{"compound": "HfSi5N8", "space_group": "I-4, #82", "method": "PW91", "calculated direct band gap [eV]": 3.519}